Calculated properties

Q: What does PBE give for the aluminum indium antimonide Al5InSb6 (P31m) ((0001)-plane biaxial strain: +2%, cell clamped out of plane)?
A: The strain energy is 8.661 meV per atom and the half-trace of the in-plane stress tensor (compression negative) is 2.120 GPa.

Task: estimate the PBEsol result for Hf3GeO8 (Cmmm) (remark: doubtful).
Answer: electron effective mass m* 0.74 m_0

Q: What does PBE+U give for the potassium chromium manganese oxide KCrMnO4 (Pnma)?
A: The E_form is -2.02 eV atom⁻¹.

Task: estimate the PBEsol result for AgCuSn (I4mm) (at 16 GPa).
Answer: calculated electronic band gap 0.00 eV